Within PBEsol on HSE06 geometries, a P-vacancy complex in α-germanium (at the measured lattice, charge -2, spin 1/2, about Cs symmetry, nucleus: Ge with 4 Ge at 2.45 to 2.46 Å, 4.32 Å from the atom with the most spin, mean of 2 alike) (remark: probably depends on the cell's size; sensitive to the k-mesh) is found to have a net unpaired spin inside the atomic Voronoi polyhedron of 0.015 electrons.

The complex formed by Cl substituting for O and Mg substituting for Al in α-aluminum(III) oxide (charge +1, spin 1/2, about C1 symmetry, nucleus: Al with 6 O at 1.82 to 2.03 Å, 1.86 Å from the atom with the most spin) was studied in PBEsol on HSE06 geometries (remark: this charge is never the stable one), where its aluminum-27 nuclear quadrupole coupling eQV_zz/h equals -3.48 MHz and its net unpaired spin inside the atomic Voronoi polyhedron equals -0.005 electrons.

wurtzite GaN with Be on 8.33% of the cation sites and Zr on 8.33% of the cation sites (stress-free, one quasi-random Ga40Be4Zr4N48 cell, uniform polarization reversal through the layered hexagonal structure) was studied in r2SCAN+rVV10 (remark: this method missed its lab check; real films switch at far lower fields), where its intrinsic coercive field for forward switching, from the steepest slope of the energy path equals 29.2 MV/cm and its intrinsic E_c from the steepest slope of the path (backward) equals 29.8 MV/cm.

La substituting for Bi in Aurivillius-phase strontium bismuth tantalum oxide (space group Cmc21) (using elemental reference phases for the atomic chemical potentials) was studied in rev-vdW-DF2 with HSE06 band edges (remark: not checked against measurements), where its formation energy with the Fermi level at midgap equals -5.75 eV and its lowest-formation-energy charge state at midgap equals 0.00 e.

gaseous ZrCl2(NMe2) (name: dichloro(dimethylamido)zirconium) was studied in G0W0@ωB97X-D3(BJ)//ωB97X-D3(BJ) (remark: not checked against measurements), where its binding energy of occupied level 1 counted down from the HOMO, degenerate levels counted once equals 7.0 eV, its binding energy of occupied level 2 counted down from the HOMO, degenerate levels counted once equals 9.4 eV, its binding energy of occupied level 3 counted down from the HOMO, degenerate levels counted once equals 11.4 eV, its binding energy of occupied level 4 counted down from the HOMO, degenerate levels counted once equals 11.6 eV, its binding energy of occupied level 5 counted down from the HOMO, degenerate levels counted once equals 11.9 eV and its binding energy of occupied level 6 counted down from the HOMO, degenerate levels counted once equals 12.3 eV.

the homogeneous gas reaction in which GaH2(C2H5) and SiH4 swap ligands to yield GaH3 and SiH3CH2CH3 was studied in PBE0-D3(BJ)//ωB97X-D3(BJ) (remark: not checked against measurements), where its ΔH‡ (298 K, singlet path, vs. separated reactants) equals 95.3 kJ/mol.

An In atom (bonded to 5 O at 2.08 to 2.46 Å) in amorphous In-Ga oxide (In:Ga = 2:1) (defect-free, quenched sample 4) was studied in r2SCAN with semicore states (remark: such values missed their lab check, which had only other elements; a learned potential made the glass), where its ¹¹⁵In quadrupolar coupling constant C_Q equals -209 MHz.

Within PBE0-D3(BJ)//ωB97X-D3(BJ), the gas-phase dissociation Cu(nacnac)(C2H4) → Cu(nacnac) + C2H4 (nacnac: N,N'-dimethyl-2,4-pentanediiminato) (remark: not checked against measurements) is found to have a bond strength (BDE, 0 K) of 1.42 eV.

Within r2SCAN+rVV10//rev-vdW-DF2, the reaction H2* → 2 H* on Mo(110) precovered with 2.3 (EtCp) per nm² (1.75 nm² cell) (remark: not checked against measurements; an adsorbed state may be short-lived; it may split as it lands) is found to have an energy change of the surface reaction, each species adsorbed on its own of -1.45 eV.

Within HSE06 on r2SCAN+rVV10 geometries, polar orthorhombic (Pca21) HfO2 with Ga on 9.38% of the cation sites and V on 9.38% of the cation sites (cell and ions relaxed to zero stress, single Hf26Ga3V3O64 SQS cell) (remark: not checked against measurements) is found to have a calculated bandgap energy (counting any defect levels) of 3.17 eV.

Within TASK, an O vacancy whose neighbors include 2 N in place of 2 O, near the interface of a-Al2O3 on a-SiO2 (d_int = 1.2 Å (in a-Al2O3, from interface #1)) (remark: one site in one model; one charge is only metastable; the glass itself may hold the carrier; includes a wider rearrangement of the stack; an unsure charge correction; the same calculation in HSE06 missed its lab check) is found to have a -2/-3 CTL referenced to the VBM of amorphous Al2O3 of 6.47 eV.

a single Pt adatom on graphene under 1.5% of biaxial tension was studied in r2SCAN+rVV10 (remark: this method missed its lab check on barriers), where its ΔE_hop, easy direction equals 0.176 eV.

Within DFT (r2SCAN), Os migration by the vacancy mechanism in W2C (space group P-31m) (on W's site, paired with a vacancy of W) is found to have a net atomic charge of Os from Bader analysis, lowest-energy state of -0.01 e, a μ(Os) in the lowest-energy state of 0 μ_B, a ground-state relaxation volume of -5.0 Å^3 and a closest Os-C contact in the lowest-energy structure of 2.05 angstrom.

Within r2SCAN+rVV10, InMe3 adsorbed on GaAs(100)-(2×2), ending in As-S pairs (coverage 0.78 per nm², reacted: split into InC2H6 (on As and S) and CH3 (on As), 1 In-C bond opened) (remark: not checked against measurements; other products may be lower) is found to have a reactive adsorption energy E_ads vs. gas-phase adsorbate (more negative = stronger binding) of -1.97 eV.

Within DD-PBE0 on HSE06 geometries, the complex formed by Ti substituting for Hf and Y substituting for Hf in monoclinic hafnium(IV) oxide (space group P21/c) (charge 0, spin 1/2, about C1 symmetry, nucleus: Hf with 7 O at 2.00 to 2.30 Å, 2.17 Å from the atom with the most spin) (remark: a lower, rearranged state exists; the isotropic part lacks core polarization) is found to have an isotropic component of the ¹⁷⁷Hf hyperfine tensor of -19.3 MHz and a ¹⁷⁷Hf anisotropic hyperfine parameter b (A∥ = a + 2b) of 0.83 MHz.

Ir(c-C(CH2)CHCHCHCH)* → Ir* + c-C(CH2)CHCHCHCH* on Ir(100) was studied in r2SCAN+rVV10//rev-vdW-DF2 (remark: the same calculation in rev-vdW-DF2 missed its lab check; an adsorbate's ring lies on the surface, and has nearly left its metal), where its activation energy (E_a) relative to the adsorbed reactant state equals 1.49 eV.

a free-standing (112) film of 8 cation layers cut from tetragonal (P42/nmc) Hf0.5Zr0.5O2 (indexed on a 3.6 × 3.6 × 5.2 Å cell, Hf and Zr in alternate planes, with 3 HCl taken up on each face per 37 Å² cell) was studied in r2SCAN+rVV10 (remark: not checked against measurements; it may have no barrier to the lower form; sensitive to the arrangement of H; only metastable), where its cation interlayer relaxation Δd_7,8 vs. bulk (counted from the higher-E_vac surface) equals -1.4 %.

diamond (Fd-3m) with As on 3.12% of the C sites (5.5×10²¹ cm⁻³) (periodic array of neutral dopants, at the undoped r2SCAN lattice, no spin-orbit coupling) was studied in HSE06 on r2SCAN geometries (remark: this method missed its lab check), where its optical effective mass of the conduction electrons equals 0.481 m0 and its unscreened plasma frequency equals 3.99 eV.

Within HSE06 on r2SCAN geometries, an O atom (bonded to 1 In and 2 Zn; 3.01 Å from the defect) at interstitial H (charge -1; as H on metal; nearest metals Zn at 1.6 Å, Ga at 1.7 Å, Ga at 3.5 Å, In at 3.5 Å and In at 3.6 Å) in amorphous phase of In-Ga-Zn-O with 1:1:2 cation stoichiometry (remark: such values missed their lab check; a learned potential made the glass; usually not the lowest form at this charge) is found to have a C_Q(¹⁷O) of 4.49 MHz.

Interstitial K in rhombohedral Bi2Te3 (space group R-3m) was studied in hybrid DFT (HSE06), where its nearest-neighbour distance d_NN of K (neighbour: Te), charge +1 equals 3.15 angstrom.

Within DFT (r2SCAN), an O atom (bonded to 4 Zn; 2.90 Å from the defect) at interstitial H (charge -1; as a hydroxyl; nearest metals Ga at 2.4 Å, Zn at 2.4 Å, Zn at 2.8 Å, Zn at 3.0 Å and Zn at 3.1 Å) in non-crystalline Ga-Zn oxide of metal composition Ga:Zn = 1:5 (remark: such values missed their lab check; a learned potential made the glass; metals trap two of the electrons, and in HSE06 such forms are almost never as stable as charge +1; includes a lasting rearrangement of the glass) is found to have a C_Q(¹⁷O) of 2.59 MHz and an electric-field-gradient (EFG) asymmetry η of 0.70.

substitutional Ga on the As site near the interface of Al2O3 on In0.5Ga0.5As(110) (9.1 Å into the In0.5Ga0.5As from interface 2, the lower (110) face of In0.5Ga0.5As against Al2O3, at a site bonded to 2 Ga + 2 In, Fermi level at the VBM of In0.5Ga0.5As, against α-Ga and grey As) was studied in hybrid DFT (HSE06) (remark: one site in one model; a hybrid's energy for a metal is a doubtful reference; not checked against measurements), where its formation energy of the defect with charge q = +2 equals 2.62 eV, its formation energy of the defect with charge q = +1 equals 2.39 eV, its formation energy of the defect with charge q = 0 equals 2.31 eV, its formation energy of the defect with charge q = -1 equals 2.75 eV and its formation energy of the defect with charge q = -2 equals 3.27 eV.

An ordered monolayer of the carboxylic acid C13H23F3O2 (R-COOH → RCOO* + H*, R = 12,12,12-trifluorododecyl, H* on a surface anion) on pristine anatase TiO2(101) was studied in r2SCAN+rVV10 on rev-vdW-DF2 geometries (remark: not checked against measurements; a small difference, which magnifies errors), where its ΔE per added molecule (2.58 → 3.45 molecules/nm², ΔE < 0 favorable) equals -2.3 eV.

An O atom (neighbours Ga at 1.87 Å (which has 5 O), In at 2.13 Å (6 O), In at 2.20 Å (6 O), In at 2.31 Å (6 O)) in non-crystalline In-Ga oxide of metal composition In:Ga = 1:1 (pristine, quenched model 7, 1 eV broadening, energies calibrated against the measured ZnO peak) was studied in r2SCAN with half a core hole (remark: not checked against measurements; a learned potential made the glass), where its oxygen K-edge photoabsorption cross section at peak 1 of 3 equals 1.35 Mb, its O K-edge XAS peak cross-section (peak 2 of 3) equals 0.73 Mb and its oxygen K-edge X-ray absorption cross section at peak 3 of 3 equals 0.77 Mb.